First-principles data

Crystal	Symmetry	System	Theory	Result
orthorhombic Ba3Ti2O7	Fmm2	-2.25% [010] uniaxial strain, lateral dimensions fixed	RS-DDH+SOC	calculated smallest direct gap 4.333 eV
trigonal SnB2O3H2	P31m	-	HSE	calculated smallest direct gap 5.140 eV; hole mass (harmonic mean over directions) 0.502 m_e